DFT results

## ZnScInS3 [Cmcm]
r2SCAN results
C11: 96.1 GPa
C12: 20.3 GPa
C13: 17.9 GPa
C22: 47.1 GPa
C23: 12.0 GPa
C33: 99.6 GPa

## ferruccite (sodium fluoborate) [No. 63]
r2SCAN results
C11: 63.9 GPa
C12: 16.1 GPa
C13: 4.1 GPa
C22: 53.8 GPa
C23: 14.5 GPa
C33: 75.4 GPa

## Sr3Rh2Bi4 [C2/m]
r2SCAN+rVV10 results
C11: 67.5 GPa
C12: 47.1 GPa
C13: 30.7 GPa
C22: 97.4 GPa
C23: 31.5 GPa
C33: 72.3 GPa

## WO2F2 [Cmcm]
r2SCAN+rVV10 results
C44: 30.7 GPa
C55: 33.0 GPa
C66: 51.8 GPa